TlAmS2 (R-3m) was studied in r2SCAN+rVV10, where its real dielectric function ε1(633 nm) equals 7.6 and its imaginary relative permittivity (2nk) at 633 nm equals 2.6.
RaGdCl5 (C2/c) was studied in r2SCAN+rVV10, where its mean Ra Bader volume equals 29.4 Å3, its mean Gd Bader volume equals 15.9 Å3 and its mean Cl Bader volume equals 28.0 Å3.
P2 Sc6 Zn1 (#189) was studied in DFT (r2SCAN), where its interband part of Im ε(ω) at a photon energy of 0.5 eV equals 25, its interband part of Im ε(ω) at a photon energy of 0.75 eV equals 17, its interband part of Im ε(ω) at a photon energy of 1 eV equals 21, its interband part of Im ε(ω) at a photon energy of 1.25 eV equals 22, its interband part of Im ε(ω) at a photon energy of 1.5 eV equals 23 and its interband part of Im ε(ω) at a photon energy of 2 eV equals 15.
Cr1 Ni1 Te3 (#148) was studied in DFT (r2SCAN), where its Te 5p electron count per atom (filled states) equals 4.4 and its barycentre of the filled part of the Te 5p band referenced to the Fermi energy equals -3.21 eV.
Within r2SCAN+U+rVV10, Cl6 Ga2 I2 Mn1 (#12) is found to have an E_form of -1.21 eV/atom.
Ag5 Br12 Rh1 (#12) was studied in r2SCAN+rVV10, where its E_form equals -0.35 eV/atom.
Ag1 Ca4 Ir1 (#15) was studied in DFT (r2SCAN), where its nearest-neighbour bond length d(Ca–Ir) equals 2.90 Å and its nearest-neighbour bond length d(Ca–Ag) equals 3.14 Å.
Within r2SCAN + spin-orbit coupling, Ba1 Pb4 S5 (#71) is found to have a spin splitting ΔEVB of 0.00 meV, a linear spin-splitting coefficient for holes of 0.00 eV Å, a conduction band spin-splitting energy of 0.00 meV and a CB spin-splitting coefficient α of 0.00 eV Å.